With LAK with a full core hole on r2SCAN geometries, we obtain for an O atom (neighbours Ga at 1.79 Å (which has 4 O), In at 2.05 Å (5 O), Zn at 2.09 Å (5 O)) in InGaZnO4 in the amorphous state (melt-quench model no. 1, without defects, 1 eV smearing, energy calibration from the experimental ZnO peak position) (remark: not checked against measurements; a learned potential made the glass) an O K-edge XAS peak cross-section (1st of 4 peaks) of 0.92 Mb, a σ_abs at O K-edge peak 2 of 4 of 0.63 Mb, an O K-edge NEXAFS cross section at the 3rd of 4 maxima of 0.67 Mb and an oxygen K-edge X-ray absorption cross section at peak 4 of 4 of 0.38 Mb.